Simulation summary

compound; space group; case; method; remark; result
monoclinic HfO2; P21/c, monoclinic; F–Si defect pair (F_i–Si_Hf); PBE0; "some electrons of Si_Hf–F_i(-3) may be the host's own; Si_Hf–F_i can rearrange into a lower defect; some electrons of Si_Hf(-2) may be the host's own; F_i can rearrange into a lower defect"; binding energy (positive if they attract) (Si_Hf(-2) + F_i(-1) → Si_Hf–F_i(-3)) 0.07 eV
monoclinic ZrO2; -; Ti–F defect pair (Ti_Zr–F_O); hybrid DFT (HSE06); -; "binding energy (positive if they attract) (Fermi level at mid-gap) 0.11 eV; binding energy (positive if they attract) (Fermi level at the conduction band's bottom) 0.60 eV; binding energy (positive if they attract) (between neutral defects) 1.80 eV"